Computed values

With DFT-r2SCAN, we obtain for C₃Ti₂Zr₂ (space group C2/m) an upper limit of the phonon spectrum of 652 cm-1, an average phonon wavenumber of 375 cm-1, a Debye temperature from the mean lattice vibrational frequency of 719 K, a largest phonon band gap of 103 cm-1, a zero-point energy of 69.7 meV atom⁻¹ and a gravimetric heat capacity at constant volume (298 K) of 0.418 J/g·K.
Calculations on CuNb₂O₆ (space group Pbcn) (T/K = 300) with DFT-r2SCAN yield a lattice contribution to the thermal conductivity of 4.7 W/m-K, an isotopically pure lattice thermal conductivity of 4.7 W/m-K, a lattice thermal conductivity at a crystallite size of 100 nm of 3.7 W/m-K, a phonon thermal diffusivity Dph of 1.7 mm²/s, a CV per unit volume of 2.77 MJ/(m³ K) and a heat-capacity-weighted anharmonic linewidth-to-frequency ratio in percent of 1.9.